Calculated properties

[r2SCAN] amorphous phase of In-Ga-Zn-O with 1:3:2 cation stoichiometry, O atom (bonded to 1 In, 1 Ga and 1 Zn; to 1 In, 1 Ga and 2 Zn without the defect; 3.40 Å from the defect) at interstitial H (charge -1; as a hydroxyl; nearest metals Ga at 2.5 Å, Zn at 2.5 Å, Zn at 2.6 Å, Ga at 2.7 Å and In at 2.9 Å) (remark: such values missed their lab check; a learned potential made the glass; metals trap two of the electrons, and in HSE06 such forms are almost never as stable as charge +1; includes a lasting rearrangement of the glass): C_Q(¹⁷O) = -4.24 MHz, quadrupolar asymmetry parameter η_Q = 0.79
[r2SCAN] amorphous phase of In-Ga-Zn-O with 3:2:1 cation stoichiometry, O atom (neighbours In at 2.04 Å (which has 5 O), In at 2.07 Å (5 O), In at 2.28 Å (7 O); 3.88 Å from the defect) at an O vacancy with one H 2.9 Å away (charge -1; as H on metal; the missing O was bonded to 1 In, 1 Ga and 2 Zn; the metals nearest to the vacant site are Ga at 1.7 Å, In at 1.9 Å, Zn at 2.2 Å, Zn at 2.3 Å and In at 3.6 Å) (remark: such values missed their lab check; a learned potential made the glass; it may ionize in a larger cell; metals trap two of the electrons, and in HSE06 such forms are almost never as stable as charge +1): C_Q(¹⁷O) = 5.78 MHz, quadrupolar asymmetry parameter η_Q = 0.42
[HSE06 on r2SCAN geometries] amorphous InZnO_x (In/Zn = 5/1), O atom (bonded to 4 In; 2.88 Å from the defect) at an O vacancy holding two H (charge 0; as two H on metals; the missing O was bonded to 2 In and 1 Zn; nearest metals Zn at 1.9 Å, In at 2.2 Å, In at 2.4 Å, Zn at 3.2 Å and In at 3.4 Å) (remark: such values missed their lab check; a learned potential made the glass; the structure isn't a minimum in HSE06): C_Q(¹⁷O) = -1.93 MHz
[HSE06 on r2SCAN geometries] low-density amorphous structure of InGaZnO4 at 5.53 grams per cubic centimetre, O atom (bonded to 2 In and 2 Ga; 2.74 Å from the defect) at an O vacancy with one H 3.2 Å away (charge -1; as H on metal; the missing O was bonded to 3 In and 1 Ga; the metals nearest to the vacant site are Zn at 1.4 Å, In at 1.8 Å, In at 2.3 Å, Ga at 3.0 Å and Ga at 3.5 Å) (remark: such values missed their lab check; a learned potential made the glass; metals trap two of the electrons, and in HSE06 such forms are almost never as stable as charge +1; includes a lasting rearrangement of the glass; the sign means little, as η is near 1): C_Q(¹⁷O) = -3.31 MHz